Simulation summary

According to r2SCAN, chlorine diffusing interstitially in trigonal Nb2N (P-31m) (at rest Cl takes a site of N and pushes that atom out, at the highest saddle for diffusion within the (001) plane, Cl next to 6 Nb and 4 N) has a vibrational energy ħω of Cl in the fixed host (lower of two modes across the path) of 37 meV and a vibrational energy ħω of Cl in the fixed host (higher of two modes across the path) of 61 meV.